crystal	case	functional	remark	result
β-Si3N4(0001) terminated with 6.0 NH2 and 6.0 NH groups per nm²	reaction Al-N-H* + Si2Cl6 → Al-N-Si(SiCl3)Cl2* + HCl (next cycle's ligand exchange; following N-H* + AlMe3 → N-AlMe2* + CH4 and then N-AlMe2* + NH3 → N-AlMe(NH2)* + CH4 and then N-AlMe(NH2)* + NH3 → N-Al(NH2)2* + CH4; the grafted Al is bonded to one N and two NH2 of the surface; SiCl3 = trichlorosilyl), 1.50 nm² cell	HSE06-D3(BJ)//r2SCAN+rVV10	r2SCAN+rVV10 missed its lab check on barriers; a higher saddle may lie on the way	activation barrier (from the adsorbed state) 1.48 eV; transition-state energy (relative to the separated reactants) -0.39 eV; reverse barrier (from the adsorbed products) 1.23 eV
fluorinated anatase TiO2(101), with 10.3 F per nm²	ligand transfer F* + AlCl(CH3)2 → CH3* + AlFCl(CH3), which hands CH3 to a top Ti atom (originally bonded to 4 O and 2 F), 1.16 nm² cell	rev-vdW-DF2//r2SCAN+rVV10	r2SCAN+rVV10 missed its lab check on barriers; a higher saddle may lie on the way; its electronic state is in doubt; the path was followed in a higher electronic state	activation barrier (from the adsorbed state) 0.70 eV
OH-covered SiO2 (101) surface (α-cristobalite model) with 4.9 (Si-O)3Si-OH groups per nm²	etch step H(g) → H (on its neighbour O), with none of the surface's bonds parted, though O-Si is stretched to 2.3 Å (the first reaction of H• near the Si-O back bond of (*O)2(*S)SiF; S in place of one of the site's O neighbours), 1.63 nm² cell	rev-vdW-DF2//r2SCAN+rVV10	r2SCAN+rVV10 missed its lab check on barriers; another bond may react more easily; semilocal DFT tends to lower or remove radicals' barriers	activation barrier (from the adsorbed state) 1.20 eV; transition-state energy (relative to the separated reactants) 1.12 eV; reverse barrier 0.60 eV; overall barrier (largest rise from any state to a later one) 1.20 eV
otherwise clean GaN(10-10)	reaction CH3* + H* → CH4(g) (recombinative desorption) at two bonded surface atoms (In-CH3 and N-H), 1.32 nm² cell	RPBE//r2SCAN+rVV10	r2SCAN+rVV10 missed its lab check on barriers	activation barrier 2.61 eV; reverse barrier (from the adsorbed products) 1.12 eV
clean InAs(111)B(2×2) slab	reaction AsH3(g) → AsH2* + H* (dissociative adsorption) at two atoms of one trimer (bare As and bare As), 1.92 nm² cell	RPBE//r2SCAN+rVV10	r2SCAN+rVV10 missed its lab check on barriers	activation barrier (from the adsorbed state) 1.60 eV; transition-state energy (relative to the separated reactants) 1.78 eV; overall barrier (largest rise from any state to a later one) 1.78 eV
OH-terminated β-Ga2O3(010) with 5.8 terminal OH/nm² plus 5.8 bridging OH/nm²	reaction O-H* + WF6 → O-WF5* + HF (first ligand exchange), 1.37 nm² cell	ωB97M-V//r2SCAN+rVV10	r2SCAN+rVV10 missed its lab check on barriers; a higher saddle may lie on the way; a lower path may exist; a more strongly bound state lies off this path	activation barrier (from the adsorbed state) 0.68 eV
amorphous Al2O3 surface with an F coverage of 7.2 nm⁻²	ligand transfer F* + Al(C2H5)3 → C2H5* + AlF(C2H5)2, which hands C2H5 to a top Al atom (originally bonded to 2 O and 2 F), 1.11 nm² cell	RPBE//r2SCAN+rVV10	r2SCAN+rVV10 missed its lab check on barriers; a higher saddle may lie on the way; one patch of a glass that a learned potential made; the surface is metastable, as it has a lower form	activation barrier (from the adsorbed state) 0.60 eV; transition-state energy (relative to the separated reactants) 0.06 eV; reverse barrier (from the adsorbed products) 0.08 eV
H-covered Ge(111) with one adatom bound to each topmost Ge	etch step (*Ge)GeH2Cl → *GeCl + GeH2(g) (GeH2 leaving), 1.25 nm² cell	HSE06-D3(BJ)//r2SCAN+rVV10	r2SCAN+rVV10 missed its lab check on barriers; the products lie above the transition state; the saddle covers only part of the step	activation barrier 1.68 eV; overall barrier (largest rise from any state to a later one, desorption included) 2.35 eV
otherwise clean InP(111)A-2×2	reaction C2H5* + H* → C2H6(g) (recombinative desorption) at two bonded surface atoms (In-C2H5 and P-H), 1.80 nm² cell	RPBE//r2SCAN+rVV10	r2SCAN+rVV10 missed its lab check on barriers; a higher saddle may lie on the way	activation barrier 1.68 eV; reverse barrier (from the adsorbed products) 2.29 eV
Ta(110) with a terrace Br density of 3.3 per nm²	etch step *TaBr2 + *Br → TaBr3(g) (the Ta is an adatom, and takes Br from the terrace), 1.23 nm² cell	RPBE//r2SCAN+rVV10	not checked against measurements; other bonds change too	activation barrier 0.91 eV; reverse barrier (from an intermediate) 0.27 eV
(2×1)-reconstructed Si(100) surface with each dimer atom capped by a single I	etch step (*Si)2(*SiI)SiI + HF(g) → (*Si)2SiIF + *SiHI (HF breaking the Si-Si dimer bond), 1.18 nm² cell	r2SCAN+rVV10	this method missed its lab check on barriers; a higher saddle may lie on the way; a lower path may exist; includes the strain of a crowded layer	activation barrier (from the adsorbed state) 2.37 eV; transition-state energy (relative to the separated reactants) 2.14 eV; reverse barrier 1.93 eV
amorphous AlOF	ligand transfer F* + HBr → Br* + HF, which hands Br to a top Al atom (originally bonded to 4 F and 2 O), 1.39 nm² cell	r2SCAN+rVV10	this method missed its lab check on barriers; a higher saddle may lie on the way; one site of one small amorphous model; the barrier may be largely the molecule's release from another site; the starting site has a lower form	activation barrier (from the adsorbed state) 0.81 eV; transition-state energy (relative to the separated reactants) 0.17 eV; reverse barrier (from the adsorbed products) 0.02 eV; overall barrier (largest rise from any state to a later one, desorption included) 1.00 eV
6-fold site of α-AlF3(01-12)	ligand transfer F* + SiCl(CH3)3 → Cl* + SiF(CH3)3, which hands Cl to a top Al atom (originally bonded to 6 F), 1.92 nm² cell	r2SCAN+rVV10	this method missed its lab check on barriers; a higher saddle may lie on the way; a lower path may exist; the barrier may be largely the molecule's release from another site	activation barrier (from the adsorbed state) 1.95 eV; transition-state energy (relative to the separated reactants) 0.80 eV; reverse barrier (from the adsorbed products) 1.58 eV
surface-fluorinated bixbyite In2O3(111) (F coverage: 3.4 atoms/nm²)	ligand transfer F* + AlCl(CH3)2 → CH3* + AlFCl(CH3), which hands CH3 to a top In atom (originally bonded to 3 O and 3 F; already with 2 CH3 in place of as many F; already 2.7 Å from its original site), 1.78 nm² cell	HSE06-D3(BJ)//r2SCAN+rVV10	r2SCAN+rVV10 missed its lab check on barriers; the barrier may be largely the molecule's release from another site; the reagent may bind far more strongly at the surface's O	activation barrier (from the adsorbed state) 1.62 eV
La2O3 in the amorphous state	reaction La-O + H2O → La-OH + H-O of one molecule with one La-O bond, at the bond with the lowest transition state found	r2SCAN+rVV10	barely checked against measurements; a learned potential made the glass; probably about 0.2 eV too low, to judge by coupled cluster on molecules; the search is unsure in glasses with a metal; the molecule may have easier ways to react; the attacked bond doesn't fully break	activation barrier (from the molecule's lowest state beside the bond) 0.04 eV
Si0.5Ge0.5(100)-(2×1), with one F on each dimer atom	etch step (*Ge)(*Si)GeF2 + HF(g) → (*Ge)GeF3 + *SiH (HF breaking the Ge-Si back bond; once the site has reacted with 1 F2), at the Ge that starts bonded to F at 1.72, F at 1.78, Si at 2.40 and Ge at 2.43 Å, whose 2.40 Å bond breaks, 1.22 nm² cell	HSE06-D3(BJ)//r2SCAN+rVV10	r2SCAN+rVV10 missed its lab check on barriers; one random arrangement of the alloy	activation barrier (from the adsorbed state) 2.08 eV; transition-state energy (relative to the separated reactants) 1.66 eV; reverse barrier 1.70 eV